First-principles data

compound; space group; case; functional; remark; result
Cu2HgSiTe2S2; C2; interstitial Ni; r2SCAN, against HSE06's band edges; -; "donor ionization energy 0.66 eV; trap depth of the deepest defect level, relative to the nearest band edge 0.35 eV"
rhombohedral Al1 P1 S1 Zn1; R3m, #160; Be dopant on an Al site; r2SCAN, against HSE06's band edges; -; "donor ionization energy 2.82 eV; trap depth of the deepest defect level, relative to the nearest band edge 0.19 eV; energy of the defect's acceptor level (E_VBM = 0) 0.19 eV"
Ag2CdSiTeS3; Cm; Sb on Te's site; r2SCAN, against HSE06's band edges; -; "donor ionization energy 1.40 eV; trap depth of the deepest defect level, relative to the nearest band edge 0.56 eV; energy of the defect's acceptor level (E_VBM = 0) 0.93 eV; classical capture barrier 0.54 eV; acceptor-related emission peak energy 0.71 eV"
triclinic Ag3 Cu3 P2 S8; P1, #1; Co dopant on an Ag site; r2SCAN, against HSE06's band edges; -; "donor ionization energy 1.39 eV; energy of the defect's acceptor level (E_VBM = 0) 2.23 eV; trap depth of the deepest defect level, relative to the nearest band edge 0.95 eV"
orthorhombic Ca2 O4 Zr1; Pbam, #55; Y dopant on a Ca site; r2SCAN, against HSE06's band edges; -; "donor ionization energy 0.59 eV; trap depth of the deepest defect level, relative to the nearest band edge 0.59 eV"
rhombohedral As2 Se1 Te2; R-3m, #166; interstitial C atom; r2SCAN+rVV10, against HSE06's band edges; relaxed again to a volume 8% larger than its try's; "donor ionization energy 0.51 eV; energy of the defect's acceptor level (E_VBM = 0) 0.31 eV; trap depth of the deepest defect level, relative to the nearest band edge 0.31 eV"
orthorhombic Ca3 O7 Sn2; Cmc2_1, #36; Sb dopant on a Sn site; r2SCAN, against HSE06's band edges; -; "donor ionization energy 0.55 eV; trap depth of the deepest defect level, relative to the nearest band edge 0.55 eV"
trigonal O9 Ta2 Zn4; P-3c1, #165; In dopant on a Zn site; r2SCAN, against HSE06's band edges; -; "donor ionization energy 0.15 eV; energy of the defect's acceptor level (E_VBM = 0) 4.67 eV; trap depth of the deepest defect level, relative to the nearest band edge 0.15 eV"